Calculated properties

We ran RPBE//r2SCAN+rVV10 on the etch step (*O)2SiF2 + HCl(g) → (*O)SiClF2 + *OH (HCl breaking the Si-O back bond; once the site has reacted with 1 HF) on a-SiO2 (1.4 free OH nm⁻²) (cleavage of the 1.59 Å bond of the Si initially coordinated by F at 1.58 and 1.58 Å and O at 1.59 and 1.61 Å, cell area 1.45 nm²) (remark: r2SCAN+rVV10 missed its lab check on barriers; one patch of a glass that a learned potential made; one site of one small amorphous model; the surface is metastable, as it has a lower form) and found that its activation barrier (from the adsorbed state) is 1.53 eV, its transition-state energy (relative to the separated reactants) is 1.75 eV, its reverse barrier is 0.81 eV and its overall barrier (largest rise from any state to a later one) is 1.75 eV.